Computed values

crystal  case  theory  remark  result
InP  iron incorporated on the indium sublattice (Fe(In)), each chemical potential set to the energy per atom of the pure element  r²SCAN+rVV10 with HSE06 band edges  not checked against measurements  defect formation energy at mid-gap 1.38 eV; lowest-formation-energy charge state at midgap 0.00 e
gas-phase dissociation Ti(MeCp)Cl3⁺ → TiCl3 + MeCp⁺  -  ωB97M-V//ωB97X-D3(BJ)  not checked against measurements; a ground state's spin is unsure  fragmentation energy at 0 K 2.00 eV
2×1-reconstructed Ge(001), otherwise H-terminated  reaction H* + Cl* → HCl(g) (recombinative desorption) at the two atoms of one dimer (Ge-H and Sn-Cl), 2.56 nm² surface cell  HSE06-D3(BJ)//r²SCAN+rVV10 with a ωB97M-V cluster correction  r2SCAN+rVV10 missed its lab check on barriers  E_a 1.95 eV; reverse barrier height with respect to the products in their adsorbed state 0.20 eV; E_a,overall incl. desorption (largest energy increase from any state to a later one) 2.02 eV
HF adsorbed on the amorphous Al₂O₃ surface carrying 7.2 OH per square nanometre  not dissociated, surface concentration 0.90E14 cm-2  r²SCAN+rVV10  not checked against measurements; one small patch, and a learned potential made the glass; the surface is metastable, as it has a lower form; at best metastable, as a reacted form is lower in r2SCAN+rVV10  energy of adsorption, negative when adsorption is favorable -0.94 eV